First-principles data

compound  case  method  remark  E(top layer) − E(layer 9) [eV]  E(layer 2) − E(layer 9) [eV]  E_seg, 9th → 3rd layer, between dimer rows (negative if favorable) [eV]  energy change on moving the atom from the ninth to the third layer, beneath a dimer row [eV]  sixth-layer segregation energy, referenced to the ninth layer, negative if favourable [eV]
2×1-reconstructed clean Ge(001)  neutral S atom on Ge's site, 1.28 nm² surface cell  r2SCAN+rVV10  this method missed its lab check; may include the trapping of the dopant's carrier  -2.95  -1.47  -0.39  -1.18  -0.20